Simulation summary

cubic Cr4Al13Si4 in F-43m by r²SCAN → formation enthalpy -0.1 eV/atom